First-principles data

Task: estimate the DFT (r2SCAN) result for a Zn atom (bonded to 3 O; to 4 O without the defect; 2.57 Å from the defect) at interstitial H (charge -1; as a hydroxyl; nearest metals Zn at 2.1 Å, Ga at 2.4 Å, In at 2.5 Å, Zn at 2.6 Å and Zn at 2.7 Å) in am-InGaZnO4 (remark: not checked against measurements; a learned potential made the glass; metals trap two of the electrons, and in HSE06 such forms are almost never as stable as charge +1; includes a lasting rearrangement of the glass; without the cell's charged background, about 0.2 eV higher per unit of positive charge; with the core hole its sign may differ).
Answer: initial-state Zn 1s binding-energy shift (relative to its element's mean in the defect-free film) 0.53 eV and initial-state Zn 1s binding-energy shift (relative to the same atom without the defect) 0.88 eV